* O6Ta2Zn (space group Imm2): DFT-r2SCAN field gradient Vzz (Zn) -2.46 ×10²¹ V/m², field gradient's asymmetry (Zn) 0.18, quadrupole coupling size (Zn) 7.26 MHz, highest NQR line (Zn) 2.17 MHz, field gradient Vzz (Ta) -10.5 ×10²¹ V/m², field gradient's asymmetry (Ta) 0.73
* Bi2HoK3Se6 (space group C2/m): r2SCAN+rVV10 shifted to the HSE06 gap refractive index at 589 nm (perpendicular to the ab plane) 2.76, refractive index at 589 nm (along a) 3.18, refractive index at 589 nm (along b) 3.18
* Li4Y3SbSe8 (space group R-3m): r2SCAN shifted to the HSE06 gap refractive index at 589 nm (across c) 3.10, refractive index at 589 nm (along c) 2.86
* UPuO5 (space group C2/c): r2SCAN+U sizes of spin moments (with spin-orbit coupling, Pu) 3.28 μB
* AcBrO4Ru (space group C2/m): DFT-r2SCAN sizes of spin moments (with spin-orbit coupling, Ru) 0.76 μB, sizes of spin moments (with spin-orbit coupling, O) 0.17 μB
* IrLa6P2S3 (space group C2/m): r2SCAN+rVV10 reflectance (450 nm) 33 %, reflectance (550 nm) 29 %, reflectance (633 nm) 21 %, reflectance (650 nm) 19 %
* Mo2NiPt (space group Pmmn): DFT-r2SCAN states at Fermi level with spin-orbit coupling 0.78 per eV per atom
* In2Pd3S2 (space group R-3m): DFT-r2SCAN permittivity at 633 nm (ε1) 1.2, permittivity at 633 nm (ε2) 11
* BrI2KSr (space group Cmcm): r2SCAN+rVV10 calculated least direct gap with spin-orbit coupling 4.23 eV
* Co2Gd3Ge4 (space group C2/m): DFT-r2SCAN states at the Fermi level per eV per atom of its element (Gd 5d) 0.41, states at the Fermi level per eV per atom of its element (Gd 4f) 0.026, states at the Fermi level per eV per atom of its element (Co 3d) 0.61, states at the Fermi level per eV per atom of its element (Ge 4s) 0.019, states at the Fermi level per eV per atom of its element (Ge 4p) 0.17
* CoNi2Y2 (space group Immm): DFT-r2SCAN formation energy -0.26 eV per atom
* TaNi4Rh (space group F-43m): DFT-r2SCAN states at Fermi level with spin-orbit coupling 0.75 per eV per atom, cohesive energy with spin-orbit coupling 5.47 eV/atom
* Br6Li2Np (space group P-31m): r2SCAN+rVV10 magnetisation 0.14 T
* Ag2AlAu4Sr2 (space group I4/mmm): DFT-r2SCAN unscreened plasma energy of free electrons 5.92 eV, least unscreened plasma energy over polarisations 5.45 eV, lowest plasmon 9.93 eV, plasmonic quality −ε1/ε2 at 633 nm 0.62, sunlight absorbed by an opaque piece 28 %, daylight through a 10 nm film 31 %
* BaBi2O6 (space group Fddd): DFT-r2SCAN volume 17.4 Å³ per atom
* CuGd3GeS7 (space group P6_3): DFT-r2SCAN shear modulus 34.8 GPa, Young's modulus 89.3 GPa, Poisson ratio 0.28, density 5.53 g/cm³, hydrostatic bulk modulus 67.2 GPa, universal anisotropy index 0.70 [expt.: density 5.6055 g/cm³ (hexagonal, calculated from X-ray cell)]
* Hf2Co2Zn (space group Immm): DFT-r2SCAN (remark: metallic, and in good metals electrons carry most of the heat) bulk over shear modulus 2.62, longitudinal sound speed 4.48 km/s, transverse sound speed 2.25 km/s, mean sound speed 2.53 km/s, Debye temperature 302 K, minimum lattice thermal conductivity 0.81 W/(m K)
* Fr2LiPd3F12 (space group R-3m): DFT-r2SCAN other spins edge below the valence band top 0.07 eV, other spins edge above the conduction band bottom 0.03 eV
* AgSb2Zr6 (space group P-62m): DFT-r2SCAN elastic constant (C11) 198 GPa, elastic constant (C12) 82.9 GPa, elastic constant (C13) 86.9 GPa, elastic constant (C33) 150 GPa, elastic constant (C44) 69.9 GPa
* La12Ru6Bi (space group Im-3): DFT-r2SCAN reflectance (450 nm) 55 %, reflectance (550 nm) 54 %, reflectance (633 nm) 57 %, reflectance (650 nm) 58 %
* Bi3ClO4 (space group P4/mmm): DFT-r2SCAN electron mass (in the ab plane) 0.25 m_e, electron mass (along c) 0.71 m_e
* C6H8ClCuN2 (space group C2/c): r2SCAN+rVV10 electron mass (at 18° from a) 11 m_e, electron mass (along b) 17 m_e, electron mass (at 18° from the normal to the ab plane) 26 m_e
* Ag6InMg (space group P4/mmm): DFT-r2SCAN absorption of a small sphere in water (400 to 700 nm) 22 μm²/μm³, absorption of a small sphere in water (700 to 1350 nm) 1.2 μm²/μm³
* PdRhTi6 (space group Cmmm): DFT-r2SCAN formation energy -0.35 eV per atom